- neutral Be atom interacting with a neutral Ar atom in vacuum, lowest electronic state found, relative to the separate atoms: scalar-relativistic MP2 (remark: not checked against measurements) two-body interaction energy at 0.07 Å separation 9334.1 eV, two-body interaction energy at 0.1 Å separation 5550.0 eV, two-body interaction energy at 0.125 Å separation 3916.9 eV, two-body interaction energy at 0.15 Å separation 2912.5 eV, two-body interaction energy at 0.2 Å separation 1787.0 eV, two-body interaction energy at 0.25 Å separation 1182.3 eV
- first transition state in the aqueous cleavage of the Si-O bond of Si(CH2Cl)(OH)2-OSiH3 (a cluster model of a low-k film or a silane's monolayer) by HF2⁻, 3 further explicit waters, etchant at 1 mol/L, associative path; at this point: Si-F forms and H transfer: B3LYP-D4/C-PCM Si–O distance to the leaving group 1.670 Å, absolute value of the imaginary frequency 143 cm⁻¹, incipient Si–F bond length 2.229 Å, angle θ between the incipient bond and the bond to the leaving group (LG) 175 deg
- SrZrO$_3$ (perovskite), (001) film at -2% biaxial strain, space group P21/m, pseudocubic axes a ≤ b, single domain at 0 K and fixed strain: r²SCAN+rVV10 with PBEsol's Born charges and ε∞ (remark: not checked against measurements) mean zero-frequency dielectric permittivity ε(0) 32.3, static dielectric constant perpendicular to the film 41.2, a-axis static dielectric constant 26.6, b-axis static k value 28.9, static dielectric constant along c 41.2
- Rh3P2 (space group P-4m2), r2SCAN structure: LAK (remark: the lattice has imaginary phonons at 295 K in one or more functionals) average Fermi velocity 4.41 ×10⁵ m/s
- surface decomposition of SiBrI* to SiBr* + I* on the Si termination of Mo$_3$Si(110): rev-vdW-DF2 (remark: not checked against measurements) reaction energy E$_{rxn}$, non-interacting separate adsorbates -0.14 eV
- uncovered Pt(111) substrate, one impact of a neutral 14.3 eV Xe atom, incident at 45° from the normal, on a line that passes 0.70 Å from Pt at the top and 1.57 Å from Pt at the top, slab at 0 K, depths below the host's highest atom, negative above it: r²SCAN molecular dynamics (remark: one trajectory, not a mean) E$_{kin}$,slab(t = 296.1 fs) 2.20 eV
- polar Pca2₁ Hf$_{0.5}$Zr$_{0.5}$O$_2$ containing Ba on 3.12% of cation sites together with compensating O-site vacancies on 1.56% of O sites, stress-free, one quasi-random Zr16Hf15BaO63 cell, uniform polarization reversal with the polar and spacer layers swapping roles: r²SCAN+rVV10 average displacement of the anions with respect to the cations 0.534 Å, average effective charge carried by an anion during switching -1.96 e
- polar Pca2_1 HfO$_2$(001) slab between the (111) faces of two gold electrodes shorted together, 8 cation planes thick, fcc Au strained to fit the film, abrupt single-domain model, polarization counted from cubic fluorite, planes counted from the interface that the polarization points away from: r²SCAN+rVV10 (remark: not checked against measurements; an electrode reconstructed) mean net Bader charge on the cations of cation layer 1 2.60 e, mean net Bader charge on the cations of cation layer 2 2.66 e, mean net Bader charge on the cations of cation layer 3 2.67 e, mean net Bader charge on the cations of cation layer 4 2.67 e, mean net Bader charge on the cations of cation layer 5 2.67 e, mean net Bader charge on the cations of cation layer 6 2.67 e
- surface step SiHOC(CH$_3$)(CHC(CH$_3$)(O))* → SiOC(CH$_3$)(CHC(CH$_3$)(O))* + H* on the Rh(111) surface: harmonic transition-state theory on optB88-vdW//rev-vdW-DF2 (remark: the same calculation in rev-vdW-DF2 missed its lab check on barriers) base-10 logarithm of the forward reaction rate constant in s⁻¹ at 200 °C 10.8, base-10 logarithm of the forward reaction rate constant in s⁻¹ at 300 °C 11.3, base-10 logarithm of the forward reaction rate constant in s⁻¹ at 400 °C 11.6, log10 of the reverse rate coefficient in s⁻¹ per surface site at 300 °C, for unit coverages of the reacting species 10.5
- amorphous 1:2:1 indium-gallium-zinc oxide, O atom (bonded to 1 Ga and 2 Zn; 3.24 Å from the defect) at an O vacancy holding two H (charge 0; as two H on metals; the missing O was bonded to 1 Ga and 3 Zn; nearest metals Zn at 1.7 Å, Zn at 1.9 Å, Zn at 1.9 Å, Ga at 2.4 Å and In at 3.5 Å): r²SCAN (remark: such values missed their lab check; a learned potential made the glass; includes a lasting rearrangement of the glass) ¹⁷O NMR quadrupolar coupling parameter C_Q 3.04 MHz, asymmetry η$_Q$ of the quadrupole coupling tensor 0.81
- free-standing (100) slab of tetragonal (P42/nmc) ZrO$_2$ with 8 cation layers, indexed on a 3.6 × 3.6 × 5.2 Å cell, with 1 × (O replaced by NH) on each face per 37 Å² cell: r²SCAN+rVV10 (remark: not checked against measurements; it may have no barrier to the lower form; sensitive to the arrangement of H; only metastable; the k-mesh can miss a band edge) electron affinity (EA) based on the bulk conduction band edge, averaged over the top and bottom surfaces 1.97 eV
- adsorption system of GeCl$_4$ on hydroxylated Al$_2$O$_3$(0001) (α phase), 15.3 bridging OH nm^-2, coverage 0.73 per nm², intact: RPBE-D3//r²SCAN+rVV10 (remark: not checked against measurements) E$_{ad}$ (negative values indicate attraction to the surface) -0.52 eV
- acid dissociation [WO$_2$(HPO$_4$)(OH)(H$_2$O)$_2$]⁻ ⇌ [WO$_2$(HPO$_4$)(OH)$_2$(H$_2$O)]²⁻ + H⁺ in aqueous solution, ligand, in any protonation state: phosphate: DLPNO-CCSD(T)/CBS//B3LYP-D4 plus ωB97M-V/SMD solvation with no outer waters and a literature proton hydration energy (remark: the same calculation in ωB97M-V/SMD missed its lab check; the method's mean absolute error on like measurements is 4.4 log units) acid dissociation exponent at 25 °C 6.3
- bare Ge(100) slab with p(2×2) dimer buckling, surface Ge atom (bonded to 3 Ge, and to I of the adsorbate; 0.5 Å below the adsorbate-free surface's top heavy atom; one of 2 alike) beside reacted SiH2I2 (split into H2ISi (on Ge) and I (on Ge)), coverage 0.78 per nm²: r²SCAN on r²SCAN+rVV10 geometries (remark: other products may be lower) Bader effective charge of germanium in the ground state 0.23 e, final-state partial charge on Ge from Bader analysis, including the charge of the core hole -0.09 e, difference between the highest and lowest initial-state Ge 3d5/2 shifts of like atoms 0.07 eV
- amorphous sp²-bonded BN, reaction B-N + HF → B-F + H-N of one molecule with one B-N bond, mean over 3 typical bonds: r²SCAN+rVV10 (remark: this method missed its lab check on reaction energies; the glass is a bond-switching model; many such bonds gave no path; at some sites the attacked bond doesn't fully break) energy of reaction from the separated gas molecule and glass, negative when energetically favored -0.77 eV
- peroxide center from intrinsic hole trapping (q = +2) in amorphous indium-gallium-zinc oxide with a metal atom ratio of 2:1:1, on atoms within a few Å of an O site at the top of the valence band, originally bonded to Zn at 1.98 Å, In at 2.15 Å, In at 2.17 Å, In at 2.32 Å, Fermi level at the conduction band minimum, against the perfect film: HSE06 (relaxed in HSE06) (remark: a learned potential made the glass; not checked against measurements, and a related check on crystals missed; one site in one model) defect formation energy E^f[X^q] for q = +2 2.28 eV
- [FeCl$_5$(H$_2$O)]²⁻(aq), octahedral, sextet: ωB97M-V/SMD//B3LYP-D4 with 12 explicit outer waters total intrinsic atomic orbital (IAO) charge on the outer waters -0.28 e
- O$_2$_i molecule in a-In-Ga-Zn-O at an In:Ga:Zn atomic ratio of 3:1:1, at a site beside a void where it rests at charge 0 as a triplet O2 molecule, with O bonded to In at 2.59 Å, and O bonded to no metal: HSE (remark: a learned potential made the glass; not checked against measurements, and a related check on crystals missed; one site in one model; includes a lasting rearrangement of the glass) effective correlation energy U 0.37 eV
- the gas-phase dissociation ZrF2(OH)2⁺ → ZrF2(OH) + OH⁺: ωB97M-V//ωB97X-D3(BJ) (remark: not checked against measurements) dissociation energy at 0 K 7.19 eV
- neutral Mg atom interacting with a neutral Fe atom in vacuum, lowest electronic state found, head-on collision, by centre-of-mass energy: scalar-relativistic MP2 (remark: not checked against measurements; less sure, as one determinant describes the pair poorly) r$_{min}$ at 30 eV 1.137 Å
- bare Ru(0001), tetrakis(dimethylamido)hafnium adsorbed on a full inhibitor layer of acetic acid (bound by AcOH → C2H3O2* + ½ H2; 7.6 per nm²), less one molecule per cell,, 1.57 nm² cell: r²SCAN+rVV10 (remark: not checked against measurements) E$_{ads}$ of the molecule (negative = bound) -0.62 eV
- the reaction AlH(Me-amd)* → Al(Me-amd)* + H* on Al/Ni-terminated NiAl(110), Me-amd: N,N'-dimethylacetamidinate: r²SCAN+rVV10//rev-vdW-DF2 (remark: this method puts whole depositions too far uphill) reaction energy E$_{rxn}$, non-interacting separate adsorbates -0.13 eV
- WF$_6$ adsorbed on an isolated graphene sheet, coverage 0.77 per nm², intact: r²SCAN+rVV10 shortest non-bonded adsorbate W to surface C distance 4.01 Å, largest Δd(W-F) on adsorption 0.013 Å
- the aqueous cleavage of the Zn-O bond of Zn(OH)(H2O)2-OGa(OH)2(H2O) (a cluster model of an oxide of In, Ga, Zn or Sn, such as IGZO or ITO) by HCl, 3 further explicit waters, etchant at 1 mol/L, its parts already together, a path on which the metal first binds the new group: ωB97M-V/SMD//B3LYP-D4 (remark: this method missed its lab check; includes the metal's uptake of water; the metal may hold too few waters; forms with a further bridge, which can be much lower, were left out) relative electronic energy of the pre-reactive complex (separated reactants set to zero) -135.2 kJ/mol, ΔE$_{elec}$ of TS1 (Zn-Cl formation) vs. separated reactants -119.0 kJ/mol, ΔE$_{elec}$ (separated reactants → INT, bond intact, new metal-bound group other than H2O) -149.2 kJ/mol, E$_{el}$(TS2, Zn–O cleavage) − E$_{el}$(separated reactants) -132.8 kJ/mol, ΔE$_{el}$(separated reactants → product complex) -144.0 kJ/mol
- a-HfO$_2$ with a surface OH coverage of 6.7 per nm², reaction O-H* + Ru(EtCp)2 → O-Ru(EtCp)* + EtCpH (Ru(EtCp)2 = bis(ethylcyclopentadienyl)ruthenium) at a full inhibitor layer of butylphosphonic acid (bound by BuPO3H2 + OH* → PC4H10O3* + H2O; 3.3 per nm²), 1.19 nm² cell, gas at 10 Pa: transition-state theory on optB88-vdW//r²SCAN+rVV10 (remark: not checked against measurements; one patch of a glass that a learned potential made; with estimated vibrations) decadic logarithm of the rate coefficient in s⁻¹ for reaction out of the adsorbed state at 250 °C -20.4
- gaseous GaCl2(NEtMe), name: dichloro(ethylmethylamido)gallium: ωB97M-V//ωB97X-D3(BJ) Ga 4s character of the excess-electron orbital in the relaxed anion 32 %, Ga 4p character of the excess-electron orbital in the relaxed anion 24 %, Cl 3p character of the excess-electron orbital in the relaxed anion 18 %, N 2p character of the excess-electron orbital in the relaxed anion 14 %, share of the attached electron's orbital in the relaxed anion not accounted for by the isolated atoms' occupied shells 7 %, RMS radius of the excess-electron orbital in the relaxed anion 2.1 Å
- wurtzite GaN (space group P63mc), Cu on Ga's site, charge -1, spin 1/2, about Cs symmetry, nucleus: N with 3 Ga at 1.90 to 1.92 Å and 1 Cu at 2.04 Å, 2.04 Å from the atom with the most spin, mean of 2 alike: r²SCAN on HSE06 geometries (remark: in a test radical the isotropic part was over 25% off the all-electron value) ¹⁴N Fermi contact hyperfine constant 5.33 MHz, ¹⁴N anisotropic hyperfine constant b (A∥ = a + 2b) 2.57 MHz
- gas-phase dissociative ionization e⁻ + Si(iBu)F2 → Si(iBu)F + F⁺ + 2 e⁻: CCSD(T)//ωB97X-D3(BJ) (remark: not checked against measurements) thermodynamic threshold (T = 0 K) 22.48 eV
- amorphous In-Ga oxide (In:Ga = 1:2), In atom (bonded to 5 O; 3.90 Å from the defect) at an O vacancy (charge +2; the missing O was bonded to 1 In and 2 Ga; nearest metals In at 1.9 Å, Ga at 2.0 Å, Ga at 2.1 Å, In at 3.3 Å and In at 3.4 Å): LAK on r²SCAN geometries (remark: such values missed their lab check, which had only other elements; a learned potential made the glass; includes a lasting rearrangement of the glass) C_Q(¹¹⁵In) 260 MHz
- gaseous OsOF3, name: trifluorooxoosmium: r²SCAN-D4//ωB97X-D3(BJ) (remark: not checked against measurements) vertical ionization potential 11.00 eV, adiabatic IP 10.33 eV, vertical electron affinity (VEA) 2.59 eV, electron affinity (adiabatic) 3.02 eV, E(neutral) − E(anion) at the anion's equilibrium geometry 3.33 eV
- gas-phase dissociative ionization e⁻ + Ir(NMe2)2 → Ir(NMe2) + NMe2⁺ + 2 e⁻: r²SCAN-D4//ωB97X-D3(BJ) (remark: not checked against measurements; a ground state's spin is unsure; the ion is taken intact, though it has a lower isomer) thermodynamic threshold (T = 0 K) 12.04 eV
- Pd5 cluster adsorbed on monolayer WSe$_2$, lowest form found, unreacted with the surface: r²SCAN+rVV10 (remark: this method missed its lab check; this method wrongly makes the bulk metal magnetic) E$_{form}$ per atom (vs. bulk metal) 1.76 eV